Calculated properties

compound  system  functional  remark  result
α-cristobalite SiO2(101) with 4.9 Si-CH3 per nm²  etch step (*O)3Si(CH3) + H2O(g) → (*O)2Si(CH3)(OH) + *OH (H2O breaking the Si-O back bond), periodic slab with a lateral area of 1.63 nm²  r2SCAN+rVV10  -  length of the newly formed Si–O bond in the product 1.66 Å; length of the newly formed O–H bond in the product 0.97 Å
Hf(MeCp)2Me(OMe) adsorbed on amorphous HfO2 with 6.7 OH per nm²  coverage 0.42 per nm², intact  ωB97M-V//r2SCAN+rVV10  not checked against measurements; one small patch, and a learned potential made the glass  adsorption energy (negative if bound) -1.64 eV